Computed values

α-cristobalite SiO2(101) with 4.9 single silanols per nm², C atom (in C6H8Ir; bonded to 2 H and 2 C; one of 2 alike) of the adsorbed product of the step O-H* + Ir(MeCp)(chd) → O-Ir(chd)* + MeCpH (chd = 1,3-cyclohexadiene), coverage 0.61 per nm² / HSE06 ΔSCF on r2SCAN+rVV10 geometries (remark: its lab check passed, but had no case like this; the product may have lower forms) / C 1s binding energy (referenced to the vacuum level of the adsorbate-free surface, calibrated to one measured line): 290.40 eV
bare, unpassivated amorphous Al2O3, C atom (in C2H5; bonded to 3 H and C) of reacted ZnEt2 (split into C2H5Zn (on O) and C2H5 (on Al)), adsorbed at a surface density of 0.90 × 10¹⁴ per cm² / PBEsol ΔSCF on r2SCAN+rVV10 geometries (remark: its lab check passed, but had no case like this; one small patch, and a learned potential made the glass; other products may be lower) / C 1s binding energy (referenced to the vacuum level of the adsorbate-free surface, calibrated to one measured line): 290.06 eV
bare β-Ga2O3(010), C atom (in C6H16NSi; bonded to 3 H and C; one of 4 alike) of reacted SiH3(NiPr2) (split into C6H16NSi (on Ga and O) and H (on Ga)), coverage 0.73 per nm² / HSE06 ΔSCF on r2SCAN+rVV10 geometries (remark: its lab check passed, but had no case like this; the surface is metastable, as it has a lower form; other products may be lower) / C 1s binding energy (referenced to the vacuum level of the adsorbate-free surface, calibrated to one measured line): 290.81 eV
fluorinated (001) surface of monoclinic HfO2 with a bridging F coverage of 7.6 nm⁻², C atom (bonded to 3 F and C; C-F 1.31 to 1.42 Å, C-C 1.55 Å) of intact adsorbed hexafluoroacetylacetone (enol), adsorbed at a surface density of 0.95 × 10¹⁴ per cm² / HSE06 ΔSCF on r2SCAN+rVV10 geometries (remark: its lab check passed, but had no case like this; one of several forms of this termination; the surface is metastable, as it has a lower form; at best metastable, as a reacted form is lower) / C 1s binding energy (referenced to the vacuum level of the adsorbate-free surface, calibrated to one measured line): 298.75 eV
bare W(110), C atom (bonded to 2 O and C, and to W of the surface) of intact adsorbed CF3COOH, coverage 0.88 per nm² / r2SCAN ΔSCF on r2SCAN+rVV10 geometries (remark: its lab check passed, but had no case like this) / C 1s BE (vs. E_F, one-point calibration to experiment): 286.84 eV
clean (101) face of TiO2 in the anatase structure, C atom (bonded to H and 2 C) of intact adsorbed hexafluoroacetylacetone (enol), adsorbed at a surface density of 0.86 × 10¹⁴ per cm² / r2SCAN ΔSCF on r2SCAN+rVV10 geometries (remark: its lab check passed, but had no case like this; at best metastable, as a reacted form is lower) / C 1s binding energy (referenced to the vacuum level of the adsorbate-free surface, calibrated to one measured line): 289.77 eV
Si(100)-(2×1):H,OH with one of each on every dimer and all OH along the same edge of the row, C atom (in C16H41HfN4; bonded to 3 H and C; one of 8 alike) of reacted Hf(NEt2)4 (turned into C16H41HfN4 (with H from the slab, on O)), adsorbed at a surface density of 0.42 × 10¹⁴ per cm² / r2SCAN ΔSCF on r2SCAN+rVV10 geometries (remark: its lab check passed, but had no case like this; the surface is metastable, as it has a lower form; other products may be lower) / C 1s binding energy (referenced to the vacuum level of the adsorbate-free surface, calibrated to one measured line): 289.56 eV
fluorinated ZnO(10-10) surface of wurtzite, 11.9 F per nm², C atom (bonded to O and 2 C; one of 2 alike) of intact adsorbed acetylacetone (enol), adsorbed at a surface density of 0.75 × 10¹⁴ per cm² / PBEsol ΔSCF on r2SCAN+rVV10 geometries (remark: its lab check passed, but had no case like this; the surface is metastable, as it has a lower form; at best metastable, as a reacted form is lower; a bond of the surface opens; less sure, as electrons probably drifted into a level that the hole pulls down) / C 1s binding energy (referenced to the vacuum level of the adsorbate-free surface, calibrated to one measured line): 293.67 eV
adsorbate-free Mo (110) facet, C atom (bonded to H and 2 C, and to Mo of the surface; C-C 1.48 to 1.50 Å, C-surface Mo 2.15 Å) of intact adsorbed Mo(C6H6)2, adsorbed at a surface density of 0.89 × 10¹⁴ per cm² / PBEsol ΔSCF on r2SCAN+rVV10 geometries (remark: its lab check passed, but had no case like this; partly dissociated, with a bond stretched by over 18%) / C 1s BE (vs. E_F, one-point calibration to experiment): 283.70 eV
beta-Si3N4 (0001) (clean surface), C atom (in C12H9Co2O6; bonded to O and Co, and to N of the surface; one of 2 alike) of reacted dicobalt hexacarbonyl tert-butylacetylene (split into C12H9Co2O6 (on N and Si) and H (on N)), adsorbed at a surface density of 0.67 × 10¹⁴ per cm² / HSE06 ΔSCF on r2SCAN+rVV10 geometries (remark: its lab check passed, but had no case like this; the surface is metastable, as it has a lower form; other products may be lower; less sure, as electrons probably drifted into a level that the hole pulls down) / C 1s binding energy (referenced to the vacuum level of the adsorbate-free surface, calibrated to one measured line): 292.64 eV
Ir(111)-(2×2) with 0.25 ML of O in fcc sites, C atom (bonded to 2 H, N and C; C-N 1.47 Å, C-C 1.52 Å) of intact adsorbed SiH3(NEt2), adsorbed at a surface density of 0.98 × 10¹⁴ per cm² / RPBE ΔSCF on r2SCAN+rVV10 geometries (remark: its lab check passed, but had no case like this; at best metastable, as a reacted form is lower) / C 1s BE (vs. E_F, one-point calibration to experiment): 285.69 eV
dimerized Ge(100) (2×1) with a monolayer of H, one on each dimer atom, C atom (in C4H10AlO; bonded to 3 H and Al) of the adsorbed product of the step Ge-H* + AlMe2(OiPr) → Ge-AlMe(OiPr)* + CH4, adsorbed at a surface density of 0.78 × 10¹⁴ per cm² / HSE06 ΔSCF on r2SCAN+rVV10 geometries (remark: its lab check passed, but had no case like this; the product may have lower forms) / C 1s binding energy (referenced to the vacuum level of the adsorbate-free surface, calibrated to one measured line): 288.38 eV
adsorbate-free Co (0001) facet, C atom (bonded to 2 N, and to Co of the surface) of intact adsorbed 1,3-dimethylimidazol-2-ylidene, adsorbed at a surface density of 1.19 × 10¹⁴ per cm² / PBEsol ΔSCF on r2SCAN+rVV10 geometries (remark: its lab check passed, but had no case like this) / C 1s BE (vs. E_F, one-point calibration to experiment): 285.71 eV
bare Ta(110), C atom (bonded to 3 H and C; one of 2 alike) of intact adsorbed iPrOH, coverage 0.81 per nm² / PBEsol ΔSCF on r2SCAN+rVV10 geometries (remark: at best metastable, as a reacted form is lower) / C 1s BE (vs. E_F, one-point calibration to experiment): 285.33 eV
monoclinic ZrO2(010) between TiN(001) electrodes with 5.5 more O per nm², added C atom (bonded to 5 Ti at 2.08 to 2.17 Å; in the electrode's outer plane) at C on N's site (in the electrode's outer plane) in a stack / LAK ΔSCF on r2SCAN geometries (remark: atoms' shifts narrowly missed their lab check; one small model of the interface; the oxide's binding energies are probably too high) / Fermi-level-referenced C 1s binding energy (calibrated with one measured line): 281.70 eV
amorphous InGaZnO4 with 6.9 OH per nm², C atom (in a molecule with no bond to the surface; bonded to H, 2 C and Co; one of 5 alike) of intact adsorbed CoCp(CO)2, coverage 0.86 per nm² / HSE06 ΔSCF on r2SCAN+rVV10 geometries (remark: its lab check passed, but had no case like this; one small patch, and a learned potential made the glass; the surface is metastable, as it has a lower form) / C 1s binding energy (referenced to the vacuum level of the adsorbate-free surface, calibrated to one measured line): 290.31 eV
bare GaN (10-10) substrate, C atom (bonded to H and 2 O, and to N of the surface) of intact adsorbed HCOOH, adsorbed at a surface density of 1.01 × 10¹⁴ per cm² / r2SCAN ΔSCF on r2SCAN+rVV10 geometries (remark: its lab check passed, but had no case like this; at best metastable, as a reacted form is lower) / C 1s binding energy (referenced to the vacuum level of the adsorbate-free surface, calibrated to one measured line): 292.60 eV
hydroxylated (-111) surface of monoclinic ZrO2 with 4.5 bridging OH groups per nm², C atom (bonded to 3 H and S) of intact adsorbed MeSH, adsorbed at a surface density of 0.75 × 10¹⁴ per cm² / PBEsol ΔSCF on r2SCAN+rVV10 geometries (remark: its lab check passed, but had no case like this; at best metastable, as a reacted form is lower) / C 1s binding energy (referenced to the vacuum level of the adsorbate-free surface, calibrated to one measured line): 290.46 eV
clean NiSi(010) slab (Miller indices referred to the Pnma cell with b shortest), C atom (bonded to O and Ni, and to Si of the surface) of intact adsorbed Ni(CO)4, adsorbed at a surface density of 0.89 × 10¹⁴ per cm² / RPBE ΔSCF on r2SCAN+rVV10 geometries (remark: its lab check passed, but had no case like this; the thin slab distorts; the surface is metastable, as it has a lower form; partly dissociated, with a bond stretched by over 18%; at best metastable, as a reacted form is lower) / C 1s BE (vs. E_F, one-point calibration to experiment): 285.48 eV
amorphous Ta2O5 with 4.7 OH per nm², C atom (in C8H20N2OTa; bonded to 2 H, N and C; C-N 1.47 Å, C-C 1.52 Å) of the adsorbed product of the step O-Ta(NtBu)(NEt2)2* + H2O → O-Ta(NtBu)(NEt2)(OH)* + HNEt2 (earlier: Ta(NtBu)(NEt2)3 binds at O-H and loses NEt2 as HNEt2), coverage 0.79 per nm² / PBEsol ΔSCF on r2SCAN+rVV10 geometries (remark: its lab check passed, but had no case like this; one small patch, and a learned potential made the glass; the surface is metastable, as it has a lower form; the product may have lower forms) / C 1s binding energy (referenced to the vacuum level of the adsorbate-free surface, calibrated to one measured line): 290.75 eV
1 ML H(fcc)/Ru(0001), C atom (in a molecule with no bond to the surface; bonded to 3 H and C) of intact adsorbed HexSH, adsorbed at a surface density of 0.99 × 10¹⁴ per cm² / r2SCAN ΔSCF on r2SCAN+rVV10 geometries (remark: its lab check passed, but had no case like this; the hole is probably overscreened in this small cell) / C 1s BE (vs. E_F, one-point calibration to experiment): 284.19 eV
diamond(111)-H, every outermost C atom singly capped by H, C atom (in C2H5Zn; bonded to 2 H, C and Zn) of the adsorbed product of the step C-H* + ZnEt2 → C-ZnEt* + C2H6, adsorbed at a surface density of 1.14 × 10¹⁴ per cm² / HSE06 ΔSCF on r2SCAN+rVV10 geometries (remark: its lab check passed, but had no case like this; the product may have lower forms) / C 1s binding energy (referenced to the vacuum level of the adsorbate-free surface, calibrated to one measured line): 287.94 eV / binding energy offset of the carbon 1s photoemission peak from the substrate's own peak: -0.29 eV